According to PBEsol, Al5In2AsSbP5 (Cm, no. 8) has an E_form of -0.4 eV/atom.
According to PET-OMat-S (machine-learned potential), Mg6SeSTe4 (Cm, no. 8) has an E_form of -0.9 eV/atom.
According to PBEsol, W3Nb3C5 (Cm, no. 8) has an E_form of -0.3 eV/atom.
At the PBEsol+D3(BJ) level, Ca3AsPO8 (R3m, no. 160) shows an E_form of -2.7 eV/atom.
At the r2SCAN level, NbTiGe4 (F222, no. 22) shows an E_form of -0.4 eV/atom.
According to PBE, Al2W3Ti3C4 (P-3m1, no. 164) has an E_form of -0.5 eV/atom.
According to r²SCAN+rVV10, Ga2Li2Te3Se (Fmm2, no. 42) (remark: doubtful: it includes the strain energy of another functional's geometry) has an E_form of -0.8 eV/atom.
According to MS2, Fe4Li4PAs3 (Amm2, no. 38) (remark: doubtful: it includes the strain energy of another functional's geometry) has an E_form of -0.4 eV/atom.
At the PET-OMat-S (machine-learned potential) level, alpha-sodium disulfide shows an E_form of -0.8 eV/atom. As measured, NaS (P-62m) has a formation enthalpy of -201.3 kJ/mol (298 K).
According to LDA, 6H-BTO (remark: doubtful: it includes the strain energy of another functional's geometry) has an E_form of -3.5 eV/atom. Measurements on BaTiO3 (P4mm) find a formation enthalpy of -1647 kJ/mol, or -3.414 eV/atom (298 K).
According to PET-OMAD-S+D3(BJ) (machine-learned potential), Cd3Zn2Mg3S8 (Pm, no. 6) has an E_form of -1.0 eV/atom.
At the AM05 level, V2ZnCdO7 (C2, no. 5) shows an E_form of -2.0 eV/atom.
According to PBEsol, W3Nb2C2N3 (P3m1, no. 156) has an E_form of -0.6 eV/atom.
At the LAK level, chalcopyrite AgInSe2 (I-42d) (remark: doubtful: it includes the strain energy of another functional's geometry) shows an E_form of -0.6 eV/atom. In the lab, it shows a formation enthalpy of -241.8 kJ/mol.
According to PBE, PtMo3Te2Se6 (Pm) (remark: doubtful: it includes the strain energy of another functional's geometry) has an E_form of -0.4 eV/atom.
At the LAK level, a 2D form of GeBi2SeTe3 (R3m, no. 160) (1 monolayer) (remark: doubtful: it includes the strain energy of another functional's geometry) shows an E_form of -0.1 eV/atom.